| Crystal | System | Functional | Remark | Result |
|---|---|---|---|---|
| AlH3–N(CH3)3 bond cleavage in adsorbed AlH3(N(CH3)3) on Mo(110) precovered by 10.7 F/nm², giving AlH3* + N(CH3)3* | 1.12 nm² surface supercell | harmonic transition-state theory on r²SCAN+rVV10//rev-vdW-DF2 | the same calculation in rev-vdW-DF2 missed its lab check on clean surfaces' barriers; the layer rearranges into a higher form than its reference, and a lower one may exist; an adsorbed state may be short-lived; it may split as it lands; the layer has a lower arrangement that the search missed; the barrier may be too high, as the path starts above the reactants' lowest state; only an estimate, as no saddle converged; may be too fast, as any rise to the separated fragments isn't counted | log10 of the forward rate constant in s⁻¹ at 200 °C -6.9; log10 of the forward rate constant in s⁻¹ at 300 °C -3.3; log10 of the forward rate constant in s⁻¹ at 400 °C -0.8 |
| the reaction (CH3)3CNH2* → CH3C(CH2)(CH3)NH2* + H* on Ru(0001) precovered with 1.3 dmbd per nm² | 1.59 nm² cell, dmbd: 2,3-dimethylbutadiene | harmonic transition-state theory on r²SCAN+rVV10//rev-vdW-DF2 | the same calculation in rev-vdW-DF2 missed its lab check on clean surfaces' barriers; may be too fast, as any rise to the separated fragments isn't counted | log10 of the forward rate constant in s⁻¹ at 200 °C 7.5; log10 of the forward rate constant in s⁻¹ at 300 °C 8.3; log10 of the forward rate constant in s⁻¹ at 400 °C 8.9 |
| reaction Rh(cod)(Cp)* + O* → Rh(Cp)* + cyclo[CH(O)CH2CH2CHCHCH2CH2CH]* on Rh(211) precovered with 7.9 O per nm² | 1.78 nm² cell, cod: 1,5-cyclooctadiene | harmonic transition-state theory on rev-vdW-DF2 | this method missed its lab check on clean surfaces' barriers; the surface itself rearranges; the layer rearranges into a higher form than its reference, and a lower one may exist; an adsorbate's ring lies on the surface, and has nearly left its metal; the barrier may be too high, as the path starts above the reactants' lowest state; the barrier may be too low, as DFT didn't follow the whole path; DFT didn't follow the whole path; may be too fast, as any rise to the separated fragments isn't counted | 200 °C forward rate constant per site at unit coverages, log10(k/s⁻¹) -2.7; 300 °C forward rate constant per site at unit coverages, log10(k/s⁻¹) 0.3; 400 °C forward rate constant per site at unit coverages, log10(k/s⁻¹) 2.4 |
| N–O bond scission of NO* to N* + O* over Ir(100) | - | harmonic transition-state theory on optB88-vdW//rev-vdW-DF2 | the same calculation in rev-vdW-DF2 missed its lab check on barriers | log10 of the forward rate constant in s⁻¹ at 200 °C 10.0; log10 of the forward rate constant in s⁻¹ at 300 °C 10.4; log10 of the forward rate constant in s⁻¹ at 400 °C 10.7; base-10 logarithm of the per-site reverse rate constant in s⁻¹ at 300 °C and unit coverages 4.2 |